First-principles data

DFT (r2SCAN) run on La3ZnIn2 (P4/mmm) finished: elastic constant C33 = 66.21 GPa, elastic constant C44 = 39.42 GPa, Drude plasma energy (mean over directions) = 3.245 eV, Drude plasma energy (in the basal plane) = 3.270 eV, Drude plasma energy (along c) = 3.195 eV, resistivity times mean free path, ρλ (mean over directions) = 23.56 10⁻¹⁶ Ω m²
DFT (r2SCAN) run on Pd3Au (I4/mmm) finished: phonon-limited resistivity at 300 K = 12.1 μΩ cm
SCAN+rVV10 run on MoNiAl (P-6m2) (remark: doubtful) finished: net moment = 0.22 μB/atom
MACE-MPA-0 (machine-learned potential) run on Al3BAs4 (R3m) finished: volume = 21.2 Å³/atom
hybrid DFT (HSE06) run on La2Ga2O2Se3S (Pmc2_1) finished: energy of formation = -1.98 eV/atom
DFT (r2SCAN) run on Au5Sn (C2) finished: energy of formation = -0.01 eV/atom; vs experiment: Au5Sn (ζ′, hcp, R32): formation enthalpy -34.8 kJ/mol
DFT (LDA) run on B20 manganese monogermanide finished: net moment = 1.06 μB/atom; vs experiment: saturation moment per atom 0.95 μB (B20, in a saturating field, 5 K, approximate; field-induced technical saturation above about 13 T, helimagnet, magnetization curves)
r²SCAN+rVV10 run on NiAl2 (P-3m1) finished: density of states within about 0.2 eV of the Fermi level = 0.366 states/eV per atom, mean Fermi velocity = 6.617 10⁵ m/s, Drude plasma energy (mean over directions) = 6.380 eV, Drude plasma energy (in the basal plane) = 6.329 eV, Drude plasma energy (along c) = 6.482 eV, resistivity times mean free path, ρλ (mean over directions) = 9.737 10⁻¹⁶ Ω m²
HISS run on ZrNb2 (Cmcm) finished: density of states within about 0.2 eV of the Fermi level = 0.970 states/eV per atom
HSEsol run on hafnium monosulfide (P6_3/mmc), cell parameters taken from TiS finished: density of states within about 0.2 eV of the Fermi level = 0.277 states/eV per atom, mean Fermi velocity = 5.277 10⁵ m/s
DFT-PBEsol run on BaZn2GeAl (I4mm), cell parameters taken from BaZn2GeSi finished: resistivity from phonons at 300 K (in the basal plane) = 24.07 μΩ cm, resistivity from phonons at 300 K (along c) = 23.80 μΩ cm, electron-phonon coupling constant λ = 0.469, electrons' mean free path at 300 K = 7.093 nm
DFT (r2SCAN) run on Zr3TiTa4Si4 (Amm2) finished: density of states within about 0.4 eV of the Fermi level = 0.495 states/eV per atom, highest zone-centre vibration of the computed cell = 369.5 cm⁻¹